Simulation summary

* bare Cu(100) surface, N atom (in C2H6N; bonded to 2 C, and to 2 Cu of the surface) of the adsorbed product of the step Ti(NMe2)4 → Ti(NMe2)3* + NMe2*, surface coverage 0.99 nm⁻²: r²SCAN on r²SCAN+rVV10 geometries (remark: the product may have lower forms) Bader atomic charge q(N) in the electronic ground state -1.14 e, Bader charge on N in the core-hole state, including the charge of the hole -1.15 e, gain in QTAIM electron population of the adsorbate due to the core hole (exaggerates the charge transfer) 0.63
* amorphous mixed oxide of indium, gallium and zinc in the atomic proportions 1:3:2, Zn atom (bonded to 4 O at 1.93 to 2.15 Å), quenched, defect-free, sample ID 6: r2SCAN (remark: such values missed their lab check; a learned potential made the glass) C_Q (e²qQ/h) of ⁶⁷Zn -27.7 MHz, asymmetry parameter η of the electric field gradient tensor 0.43
* wurtzite AlN (space group P63mc), Li on Al's site next to Si on Al's site, charge -1, C1 symmetry: HSE06 at r²SCAN's lattice length of the shortest Si–N bond at the defect center 1.706 Å
* hafnium disilicide (space group Cmcm, no. 63), cleavage along the (100) plane, C49 phase with c < a < b, cleaved so that one atomic plane's atoms go partly to each side, leaving 1 Hf and 1 Si per cell on top of one surface and 1 Hf and 3 Si per cell on the other: PBEsol on rescaled r²SCAN geometries (remark: not checked against measurements; may be of another magnetic state; this cut was chosen for its relaxed work, and a flat one may break fewer bonds) unrelaxed work of separation (both surfaces combined) 4.65 J/m2, maximum traction under rigid separation (estimated at the r2SCAN peak-traction opening) 27.9 GPa
* gaseous PClBr2, name: dibromochlorophosphine: binary-encounter-Bethe (BEB) theory on G0W0 levels//ωB97X-D3(BJ) (remark: not checked against measurements) 100 eV total electron ionisation (EI) cross-section 14.3 Å², 200 eV total electron ionisation (EI) cross-section 10.6 Å², 500 eV total electron ionisation (EI) cross-section 5.94 Å², 1000 eV total electron ionisation (EI) cross-section 3.53 Å²
* H/Si(110) (1 ML, on-top sites), ordered monolayer of the alkyne C6H10 (Si-H* + R-C≡CH → Si-CH=CHR*, R = butyl), 3.19 molecules/nm², 2 per cell: rev-vdW-DF2 (remark: this kind of calculation missed its lab check; such tilts were far too large) average tail tilt angle from the surface normal 66 degrees
* platinum dialuminide (space group Fm-3m, no. 225), Zr_Al: RPBE on r²SCAN geometries (remark: not checked against measurements) solution energy of Zr relative to bulk Zr and bulk Al 0.45 eV
* PdSi (space group Pnma), free-standing 1.36 nm diameter [010] nanowire, 34 atoms per repeat, as Pd17Si17: PBEsol on rescaled r²SCAN geometries N(E_F) 0.447 states/(eV atom)
* amorphous mixed oxide of indium, gallium and zinc in the atomic proportions 10:1:1, In atom (bonded to 6 O; 3.29 Å from the defect) at an O vacancy (charge +2; the missing O was bonded to 3 In; nearest metals In at 1.8 Å, In at 2.4 Å, In at 2.5 Å, In at 3.2 Å and In at 3.3 Å): r2SCAN (remark: such values missed their lab check, which had only other elements; a learned potential made the glass; the sign means little, as η is near 1) C_Q (e²qQ/h) of ¹¹⁵In 91 MHz, asymmetry parameter η of the electric field gradient tensor 0.97
* monoclinic ZrO2 (space group P21/c), Nb on Zr's site, charge 0, spin 1/2, about C1 symmetry, nucleus: Zr with 7 O at 2.04 to 2.28 Å, 3.32 Å from the atom with the most spin: r²SCAN on HSE06 geometries (remark: hardly checked against measurements for such a metal; the isotropic part is numerically unsure by about 3 MHz; the isotropic part lacks core polarization; in a test radical the isotropic part was over 25% off the all-electron value) isotropic hyperfine parameter a for zirconium-91 -2.95 MHz
* amorphous CaMgSi2O6, reaction Ca-O + H2 → Ca-H + H-O of one molecule with one Ca-O bond, at one 2.45 Å bond picked for a low product, with the attacked Ca bonded to 5 O, and the leaving O to 1 Si, 1 Mg and 1 Ca at angles of 98° and 137° to the bond, before the molecule comes: r²SCAN+rVV10 (remark: a learned potential made the glass) atoms-in-molecules (AIM) charge on the Ca undergoing attack 1.66 e, partial charge (Bader) on the leaving O -1.62 e
* α-cristobalite SiO2(101) surface with 4.9 single silanol groups per nm², band of the C-C stretch of CH3 bonded to C (mixed with the rock of CH3 bonded to C; the higher in wavenumber of 2 such; one mode per cell) at the reacting site before the step O-Hf(NEtMe)(OH)2* + H2O → O-Hf(OH)3* + HNEtMe (earlier: Hf(NEtMe)4 binds at O-H and loses NEtMe as HNEtMe, then H2O replaces the grafted group's NEtMe with OH, releasing HNEtMe (twice)), 1.6 nm² supercell: rev-vdW-DF2 (remark: such values missed their lab check in r2SCAN+rVV10) harmonic wavenumber 1043 cm-1
* surface reaction (CH3)3CNH2_ads → CH3C(CH2)(CH3)NH2_ads + H_ads on Ir(111) with 7.8 × 10¹⁴ cm⁻² of preadsorbed CO, 1.03 nm² surface supercell: rev-vdW-DF2 (remark: this method missed its lab check on clean surfaces' barriers; the layer rearranges into a higher form than its reference, and a lower one may exist) activation energy from the adsorbed reactant 1.15 eV, E_TS relative to the gas-phase reactant 0.32 eV, change in apparent activation energy relative to the clean surface, both measured from the gas phase 1.26 eV
* CH3C(CH2)CH3* dissociating to CH3C(CH2)CH2* + H* on Al/Cu-terminated η2-CuAl(001) (b < c < a): rev-vdW-DF2 (remark: this method missed its lab check) activation energy from the adsorbed reactant 1.24 eV, E_TS relative to the gas-phase reactant 0.11 eV
* amorphous Ga-Zn oxide (Ga:Zn = 5:1), O atom (bonded to 2 Ga and 1 Zn at 1.81 to 1.99 Å), defect-free, quenched sample 6: HSE06 on r²SCAN geometries (remark: such values missed their lab check; a learned potential made the glass; the sign means little, as η is near 1) ¹⁷O C_Q -4.87 MHz
* 4H-SiC (P63mc) with Te on 0.781% of the C sites (3.8×10²⁰ cm⁻³), periodic array of neutral dopants, site beside 4 Si (hexagonal), at the undoped r2SCAN lattice, site symmetry m, no spin-orbit coupling: r2SCAN (remark: not checked against measurements; another form is close in energy, and other methods may prefer it; other states lie between the host-like edges) calculated shift in bandgap energy from the undoped to the doped crystal (host-like band edges) -0.048 eV
* hydroxyl-covered wurtzite-type ZnO(0001) bearing 5.6 bridge-bonded OH groups per square nanometer, surface O atom (bonded to 3 Zn, and to Zn of the adsorbate; level with the adsorbate-free surface's top heavy atom) beside the adsorbed product of the step O-ZnEt* + N2O → O-Zn(OEt)* + N2 (earlier: ZnEt2 binds at O-H and loses Et as C2H6), surface coverage 0.92 nm⁻²: r²SCAN ΔSCF on r²SCAN+rVV10 geometries (remark: its lab check passed, but had no case like this; the slab has an unscreened polarization field; the product may have lower forms) O 1s XPS shift due to final-state effects, measured from the substrate's own peak -0.10 eV
* ordered AlSb0.75As0.25 (space group P-43m, no. 215), I_As, alloy with ordered site occupancies: G0W0 from r²SCAN + r²SCAN+rVV10 relaxation energies (remark: spin-orbit coupling matters here, and is left out; a charge may not be stable; not converged with the cell's size; not checked against measurements) ε(2+/+) − E_v 1.28 eV, ε(+/0) − E_v 1.37 eV
* monoclinic HfO2 (space group P21/c), Nb on Hf's site next to interstitial H, charge -1, spin 1/2, about C1 symmetry, nucleus: Hf with 7 O at 2.01 to 2.27 Å, 3.9 Å from the atom with the most spin: PBEsol on HSE06 geometries (remark: hardly checked against measurements for such a metal; the isotropic part lacks core polarization) ¹⁷⁷Hf Fermi contact hyperfine interaction 7.10 MHz, ¹⁷⁷Hf dipolar HFC A_dip (A∥ = A_iso + 2A_dip) 0.45 MHz
* titanium diboride (space group P6/mmm, no. 191), N_i, additional low-energy N_i geometry, neighbours B ×2 and Ti ×3, nearest pristine-lattice B site at 1.61 Å: PBEsol on rescaled r²SCAN geometries (remark: not checked against measurements) relative energy above the r2SCAN lowest-energy site, where N has 2 B nearest neighbors and host B atoms are relaxed off their lattice sites, no ZPE -0.12 eV
* 4H-silicon carbide, Be-on-Si substitution paired with a vanadium-on-Si substitution, 4H polytype, charge -1, on the Si site with 4 C at 1.88 to 1.89 Å and the Si site with 4 C at 1.89 to 1.90 Å, atom: Be with 4 C at 1.86 to 2.05 Å, part of the defect: r2SCAN ground-state q_Bader(Be) 1.64 e
* amorphous In-Ga-Zn oxide (In:Ga:Zn = 5:1:6), O atom (bonded to 1 In, 1 Ga and 2 Zn; 3.65 Å from the defect) at interstitial H (charge +1; as a hydroxyl; nearest metals Zn at 2.4 Å, In at 2.5 Å, In at 2.6 Å, In at 2.7 Å and In at 3.0 Å): LAK on r²SCAN geometries (remark: such values missed their lab check; a learned potential made the glass; the structure isn't a minimum in HSE06) ¹⁷O C_Q -1.70 MHz
* Si(GeH3)3-H cluster modelling SiGe, with its Si-H bond oxidized by H2O2 + HCl in aqueous solution, extra explicit H2O: 3, etchant: 1 M and preassociated, oxidation: single-step: PBE0-D3(BJ)/SMD//B3LYP-D4 (remark: this method missed its lab check) Gibbs free energy of the reactant complex relative to the separated reactants at 25 °C 22.3 kJ mol⁻¹, G_TS − G_reactants (separated reactants) for forming Si-O and H-O, breaking Si-H and O-O and transferring H, at 25 °C 115.4 kJ mol⁻¹, Gibbs free energy of the product complex relative to the separated reactants at 25 °C -393.6 kJ mol⁻¹
* gaseous Ti(SiMe3)(OMe)3, name: trimethoxo(trimethylsilyl)titanium: binary-encounter-Bethe (BEB) theory on G0W0 levels//ωB97X-D3(BJ) (remark: not checked against measurements) peak total electron-impact ionisation cross-section 32.8 Å², electron impact energy at maximum σ_ion 74 eV
* initially bare Mo(110), then modified (added Br: 4.8 per nm²), recoil ejection of MoBr from the surface, kick along the outward normal to the group MoBr as a whole with ligands that it shared with its neighbours, which has 10 Mo-Mo and 2 Br-Mo bonds to the surface and whose Mo lies 2.13 Å below the highest atom, 0.84 nm² cell at 0 K: r²SCAN molecular dynamics (remark: not checked against measurements) residual outward E_trans of escaped MoBr (est., E_recoil = 9.63 eV) 0.01 eV, residual outward E_trans of escaped MoBr (est., E_recoil = 10.16 eV) 0.49 eV, residual outward E_trans of escaped MoBr (est., E_recoil = 12.1 eV) 2.62 eV
* *CH2CHCH(CH2)O → *CH2CHCHCH2 + *O over Rh(100): optB88-vdW//rev-vdW-DF2 (remark: not checked against measurements) Δ_rE for separately adsorbed species -0.76 eV
* Si3Ge (space group P-4m2) in which Be replaces 2.08% of the Si atoms (7.5×10²⁰ cm⁻³), chemically ordered alloy, neutral supercell dopants, site coordinated by 2 Si + 2 Ge, host r2SCAN lattice constants, mm2 site symmetry, SOC neglected: r2SCAN (remark: not checked against measurements; another form is close in energy, and other methods may prefer it) undoped-host energy of the Γ–Z conduction valley 0.33 of the way from Γ toward Z, measured from the CBM 0.189 eV, doping-induced change in the energy of the conduction valley at 0.33 of the way along Γ→Z relative to the CBM 0.002 eV
* amorphous Al2O3 on amorphous InGaZn4O7, O atom (bonded to 3 Al at 1.83 Å; 2.5 Å from the defect's centre; 5.0 Å into the amorphous Al2O3 from the interface) at an O vacancy with added N (charge -1; 5.3 Å into the amorphous Al2O3 from the interface) in a stack: PBEsol ΔSCF on HSE06 geometries (remark: atoms' shifts narrowly missed their lab check; one small model of the interface) oxygen 1s binding energy minus its average over the interior of the amorphous Al2O3 lacking the defect -1.46 eV, initial-state term of the O 1s XPS chemical shift, measured from the mean peak position within the amorphous Al2O3 layer of the model without the defect -1.42 eV, O 1s final-state shift, referenced to the mean peak position in the interior of the pristine amorphous Al2O3 -0.04 eV
* amorphous InGaZnO4 bearing 6.9 OH groups per square nanometer, surface O atom (bonded to Zn and Ga, and to Ti of the adsorbate; 0.5 Å below the adsorbate-free surface's top heavy atom) beside the adsorbed product of the step O-Ti(NMe2)3* + H2O → O-Ti(NMe2)2(OH)* + HNMe2 (earlier: Ti(NMe2)4 binds at O-H and loses NMe2 as HNMe2), surface coverage 0.86 nm⁻²: r²SCAN+rVV10 (remark: one small patch, and a learned potential made the glass; the surface is metastable, as it has a lower form; the product may have lower forms) internuclear distance of the oxygen-zinc bond 1.90 Å, internuclear distance of the oxygen-gallium bond 1.98 Å, O–Ti bond length to the adsorbate 1.93 Å
* polar Pca2₁ phase of Hf0.5Zr0.5O2 with 6.25 cat.% Mg and compensating vacancies on 3.12% of O sites, (001) film, +2% biaxial strain, Hf15Zr15Mg2O62 SQS cell, homogeneous polarization switching via Pbcm with O crossing the cation planes: LDA (remark: not checked against measurements) switching barrier E_b 148.0 meV per formula unit, energy difference between the reversed and initial states at fixed dopant positions 19.6 meV per formula unit, P_s = ΔP/2 along the c axis 69.0 μC cm⁻²
* hydrogen-covered GaN(000-1), neutral Ca atom on Ga's site, H-covered to 0.75 monolayer, 1.05 nm² periodic surface cell: RPBE//r²SCAN+rVV10 (remark: r2SCAN+rVV10 missed its lab check; includes a rearrangement of the surface; may include the trapping of the dopant's carrier; the polar slab has an unscreened field) E_seg, 6th → 4th layer (negative if favorable) -0.16 eV
* Cr in place of Hf at the 180° domain wall on (010) in polar orthorhombic (Pca21) Hf0.5Zr0.5O2, with the tetragonal pattern reversed and the polar layers in register, which is locally Pbca, cations ordered in planes that alternate along c, charge -1, defect at (0, 0, 0) of the non-polar parent's cell, one defect per 53 Å² of wall, wall moving with oxygen crossing the cation plane: r²SCAN on r²SCAN+rVV10 geometries (remark: not checked against measurements; uncorrected for its images' field, which can attract the wall) E_a for the wall step through the defect, easier direction 0.763 eV, activation energy of the single wall step that crosses the defect, taken in the harder direction 0.911 eV, largest overall uphill energy for the domain wall to get past the defect, easier of the two directions 0.930 eV, highest overall energy barrier for domain-wall motion past the defect in the harder direction 0.943 eV